C$_{18}$H$_{13}$NO (C2/c)
functional: r2SCAN+rVV10
conduction-band density-of-states effective mass: 4.0 m₀
electron effective density of states (Nc) at room temperature: 2e+20 per cm³
energy offset of the second conduction band from the first: 0.05 eV
m$_{h}$*: 43 m₀
effective hole mass for density of states calculations: 17 m₀
VB effective density of states at room temperature: 1.8e+21 per cm³

BaFe$_{2}$Se$_{3}$ (Pm)
functional: r2SCAN+rVV10
energy above the hull (EAH): 0.0 meV/atom
atomization energy per atom: 4.45 eV per atom
ρ: 5.44 g cm⁻³